Simulation summary

According to r2SCAN+rVV10, the removal of one surface atom as Ru(g) on O-adsorbed Ru(0001) (θ = 1.3 O/nm², initially adsorbate-free surface) (0.76 nm² cell) (remark: not checked against measurements; an upper bound) has a removal energy (at the easiest site found, with any ligands taken from the surface) of 8.47 eV.
At the PBEsol on rescaled r2SCAN geometries level, a freestanding 0.39 nm (100) film of cubic Ir [Fm3̄m, No. 225] (2 atomic layers, 300 K, current along [011]) (remark: not checked against measurements; the relaxation wasn't fully converged; functionals differ widely on its moments) shows a ballistic conductance per width of 12.3 G₀/nm, a ballistic conductance per cross-sectional area of 2.48 ×10¹⁵ S/m², a ratio to the bulk's ballistic conductance per area of 1.21 and a ratio to the bulk's conductivity (at the same constant relaxation time) of 0.715.
According to r2SCAN+rVV10, an unsupported (001) nanosheet comprising 6 cationic layers of orthorhombic Pca21-HfO₂ (polar axis c, with 2 × (F⁻ added on the positive face and O replaced by F on the negative face) per 26 Å² cell, faces named by its polarization as cut) (remark: not checked against measurements) has an energy of the crystal that it was cut from relative to the bulk monoclinic (P21/c) phase of 44.8 meV per cation.
According to optB88-vdW//rev-vdW-DF2, the reaction Al(acac)Cl2* → Al(acac)Cl* + Cl* on Al/Rh-terminated RhAl(110) (acac: acetylacetonate) (remark: this method puts whole depositions too far uphill) has a reaction energy (each species adsorbed separately) of -0.19 eV.
According to rev-vdW-DF2, CO on the (321) surface of molybdenum (remark: this method missed its lab check on binding energies) has a harmonic free energy of adsorption at 10 Pa (200 °C) of -1.07 eV, a harmonic free energy of adsorption at 10 Pa (300 °C) of -0.84 eV and a harmonic free energy of adsorption at 10 Pa (400 °C) of -0.60 eV.
According to transition-state theory on rev-vdW-DF2//r2SCAN+rVV10, Mo(CO)6 adsorbed on a full inhibitor layer of trimethoxy(propyl)silane (bound by Si(nPr)(OMe)3 → SiC5H13O2* + CH2O* + ½ H2; 2.0 per nm²) on clean (110) facet of W (1.48 nm² cell) (remark: not checked against measurements; with estimated vibrations) has a Arrhenius activation energy of molecular desorption (250 °C) of 0.44 eV, a log10 of the rate constant of molecular desorption in s⁻¹ (150 °C) of 11.1, a log10 of the rate constant of molecular desorption in s⁻¹ (250 °C) of 12.2 and a log10 of the rate constant of molecular desorption in s⁻¹ (350 °C) of 12.8.
At the r2SCAN level, the Ga_Al-Oᵢ associate in corundum (Al₂O₃) (charge -2, atom: Al with 7 O at 1.83 to 2.36 Å, 1.9 Å from the defect) shows a Bader charge of Al (ground state) of 2.52 e and a change in the Bader charge of Al (from the perfect crystal) of 0.00 e.
According to LAK on r2SCAN geometries, an In atom (neighbours O at 2.09, 2.12, 2.22 and 2.32 Å; H at 2.13 Å; nearest metal Zn at 3.00 Å; 2.13 Å from the defect) with the most spin in its sphere at an O vacancy holding one H (charge 0; as H on metal; the missing O was bonded to 1 In and 2 Ga; nearest metals Ga at 1.7 Å, In at 2.3 Å, Ga at 2.5 Å, Ga at 3.5 Å and Zn at 3.6 Å) in low-density a-InGaZnO₄ (ρ = 5.53 g/cm³) (remark: not checked against measurements; a learned potential made the glass; it may ionize in a larger cell; the isotropic part lacks core polarization; this form is never the stable one in HSE06) has an isotropic ¹¹⁵In hyperfine coupling of 3359 MHz, a principal ¹¹⁵In hyperfine value (smallest in size) of 3288 MHz, a principal ¹¹⁵In hyperfine value (middle in size) of 3291 MHz and a principal ¹¹⁵In hyperfine value (largest in size) of 3498 MHz.
According to ωB97X-D3(BJ), gaseous AlF(NH2)2⁺ (doublet, cation of: diamidofluoroaluminium) has a Hirshfeld charge on the Al atom of 0.86 e, a Hirshfeld charge on the F atom of -0.26 e, a least positive Hirshfeld charge on one amido ligand of -0.04 e, a most positive Hirshfeld charge on one amido ligand of 0.43 e, a Hirshfeld spin population on the Al atom of 0.03 and a Hirshfeld spin population on the F atom of 0.00.
At the RPBE//r2SCAN+rVV10 level, the reaction O(g) → O(surface) on initially bare Al(100), after adsorbing 12.6 O per nm² (1.27 nm² cell) (remark: r2SCAN+rVV10 missed its lab check; a rebuilt layer, which a real surface needn't reach) shows a mean reaction energy (from zero up to this coverage) of -7.18 eV.
According to DD-r2SCAN, As on Si's site next to interstitial H in α-quartz SiO2 [P3221] (net spin 1 μB at charge +1 and 0 μB at charge 0, in a metastable form at charge 0) (remark: one charge is never the lowest (negative U)) has a transition level above valence band (+1/0) of 3.81 eV and a transition level below conduction band (+1/0) of 6.77 eV.
At the scalar-relativistic Hartree-Fock level, the N–O pair (neutral atoms, isolated) (lowest electronic state found, classical scattering by the repulsive part of the potential, by centre-of-mass energy) (remark: not checked against measurements) shows a momentum-transfer cross section (at 100 eV) of 1.15 Å², a momentum-transfer cross section (at 300 eV) of 0.660 Å², a momentum-transfer cross section (at 1000 eV) of 0.265 Å² and a momentum-transfer cross section (at 3000 eV) of 0.0884 Å².